According to r2SCAN+rVV10 on rescaled r2SCAN geometries, the bound F–vacancy pair, with the vacancy on the Sc site, in ScAl [Pm$\bar{3}$m] (F coordinated by 2 Al and 3 Sc) (remark: not checked against measurements) has an interstitial F–vacancy binding energy without zero-point correction (positive = attractive) of 0.34 eV and a F–vacancy binding energy (relative to interstitial F, positive for attraction, with r2SCAN ZPE correction) of 0.34 eV. According to r²SCAN, F trapped at a vacancy of Ti in TiAl [P4/mmm] (F next to 4 Ti, one Al atom moved from its own site to a site of Ti) (remark: not checked against measurements; run without spin, though r2SCAN would give the crystal moments) has an interstitial F–vacancy binding energy without zero-point correction (positive = attractive) of 1.06 eV and an E$_{bind}$(F_i–vacancy) incl. ZPE (attraction positive) of 1.07 eV. At the r²SCAN level, F trapped at a vacancy of Si in TiSi2 [Cmcm] (the lowest of the inequivalent Si sites, F next to 3 Ti and 3 Si) (remark: not checked against measurements) shows an interstitial F–vacancy binding energy without zero-point correction (positive = attractive) of 2.38 eV and an E$_{bind}$(F_i–vacancy) incl. ZPE (attraction positive) of 2.40 eV. According to r²SCAN, F trapped at a vacancy of N in TaN [P-62m] (F next to 5 Ta) (remark: not checked against measurements) has an interstitial F–vacancy binding energy without zero-point correction (positive = attractive) of 0.18 eV and an E$_{bind}$(F_i–vacancy) incl. ZPE (attraction positive) of 0.23 eV. According to RPBE on rescaled r2SCAN geometries, the bound F–vacancy pair, with the vacancy on the Sc site, in Al$_{3}$Sc [Pm$\bar{3}$m] (F in 3-fold Al coordination) (remark: not checked against measurements) has an interstitial F–vacancy binding energy without zero-point correction (positive = attractive) of 0.90 eV and a F–vacancy binding energy (relative to interstitial F, positive for attraction, with r2SCAN ZPE correction) of 0.90 eV. According to PBEsol on rescaled r2SCAN geometries, one fluorine atom captured by a single vacancy in Ir [Fm$\bar{3}$m] (F in 9-fold Ir coordination) (remark: not checked against measurements) has an interstitial F–vacancy binding energy without zero-point correction (positive = attractive) of 4.40 eV and a F–vacancy binding energy (relative to interstitial F, positive for attraction, with r2SCAN ZPE correction) of 4.45 eV. At the RPBE on rescaled r2SCAN geometries level, the bound F–vacancy pair, with the vacancy on the Si site, in CoSi [P2$_{1}$3] (F coordinated by 6 Co and 3 Si) (remark: not checked against measurements) shows an interstitial F–vacancy binding energy without zero-point correction (positive = attractive) of 3.15 eV and a F–vacancy binding energy (relative to interstitial F, positive for attraction, with r2SCAN ZPE correction) of 3.18 eV. According to PBEsol on rescaled r2SCAN geometries, one fluorine atom captured by a single vacancy in Mo [Im$\bar{3}$m] (F in 5-fold Mo coordination) (remark: not checked against measurements) has an interstitial F–vacancy binding energy without zero-point correction (positive = attractive) of 3.44 eV and a F–vacancy binding energy (relative to interstitial F, positive for attraction, with r2SCAN ZPE correction) of 3.48 eV. At the PBEsol on rescaled RPBE geometries level, one fluorine atom captured by a single vacancy in Ni [Fm$\bar{3}$m] (FM, F coordinated by 9 Ni) (remark: not checked against measurements) shows an interstitial F–vacancy binding energy without zero-point correction (positive = attractive) of 2.79 eV and an E$_{b}$(F–vacancy) for interstitial F (positive = attractive, incl. RPBE ZPE) of 2.84 eV. At the RPBE on rescaled r2SCAN geometries level, the bound F–vacancy pair, with the vacancy on the Cu site, in CuAl$_{2}$ [I4/mcm] (F in 2-fold Al coordination) (remark: not checked against measurements; a site further from the vacancy may bind it more) shows an interstitial F–vacancy binding energy without zero-point correction (positive = attractive) of -0.07 eV and a F–vacancy binding energy (relative to interstitial F, positive for attraction, with r2SCAN ZPE correction) of -0.07 eV. At the RPBE on rescaled r2SCAN geometries level, the bound F–vacancy pair, with the vacancy on the N site, in ZrN [Fm$\bar{3}$m] (F in 6-fold Zr coordination) (remark: not checked against measurements) shows an interstitial F–vacancy binding energy without zero-point correction (positive = attractive) of 3.01 eV and a F–vacancy binding energy (relative to interstitial F, positive for attraction, with r2SCAN ZPE correction) of 3.06 eV. At the RPBE on rescaled r2SCAN geometries level, the bound F–vacancy pair, with the vacancy on the Ir site, in IrAl [Pm$\bar{3}$m] (F in 6-fold Al coordination) (remark: not checked against measurements; the real crystal is probably full of vacancies, unlike this ideal one) shows an interstitial F–vacancy binding energy without zero-point correction (positive = attractive) of 3.34 eV and a F–vacancy binding energy (relative to interstitial F, positive for attraction, with r2SCAN ZPE correction) of 3.38 eV.